formula; space group; case; method; remark; result
Cu2PdPt (110); Fm-3m; film 4.2 angstroms in thickness; HISS+SOC; -; electron work function 5.17 eV
BaSiO3; P212121; -; r2SCAN+SOC; -; "calculated widest gap in the density of states around EF 5.351 eV; calculated energy gap between occupied and unoccupied states 5.351 eV"
Hg2ZnCdSe3Te; Cm; -; HSE06; -; calculated band gap Eg 0.68 eV
Cu2Ba2SSe2; C2/m; neutral Se_{S} center, supercell size: 28 atoms, reference: pure elements; r2SCAN+D4; -; formation energy 0.61 eV
Mn3VTe8; -; Ga_{Mn} center in a sheet, 1 of 9 replaced; HSE06; -; electron work function 5.31 eV
D019 Ir3W; -; -; HSE12; -; density of states within about 0.4 eV of the Fermi energy 0.396 states/eV per atom
Nb4Ba5LiO15; R-3m; N_{O} center (site 1 of 3), 1 of 15 replaced; r2SCAN; -; substitution energy E_sub 2.88 eV
Pt14MoNb; P4/mmm; neutral v_{Pt} center (site 1 of 5), periodic cell with 32 atoms; HSE06; -; density of states within about 0.4 eV of the Fermi energy 0.671 states/eV per atom
CoTiSr4O8; Cmmm; -; B3LYP; -; "calculated widest gap in the density of states around EF 2.520 eV; calculated energy gap between occupied and unoccupied states 2.520 eV; highest spin moment of any atom 0.913 μ_B"
ordered GaP0.5Sb0.5 (110); I-42d; film 16.3 angstroms in thickness; PBEsol+D3(BJ); -; E_vac − E_CBM 3.99 eV
Zn2SiF8; C2/m; O_{F} center (2-fold site), 1 of 24 replaced; TM; -; "calculated widest gap in the density of states around EF 3.052 eV; calculated energy gap between occupied and unoccupied states 1.151 eV"
Zr4GaSi; P4/mcc; (101) surface, 4.1 Å film; HSE06; -; electron work function 3.61 eV
CoV5 (010); Cmmm; film 12.2 angstroms in thickness; HSE06; -; calculated band gap Eg 0.00 eV
AgNiSc2; P4/mmm; -; PBEsol; -; min. optical phonon freq. at Γ (imag. as negative) 106.2 cm^-1
PtY5S4 (100); I4/mmm; film 7.8 angstroms in thickness; vdW-DF-cx; -; calculated band gap Eg 0.00 eV
ordered Mg0.5Zn0.5S (110); I-42d; film 7.8 angstroms in thickness; BLYP; doubtful: it includes the strain energy of another functional's geometry; surface energy σ 0.45 J/m2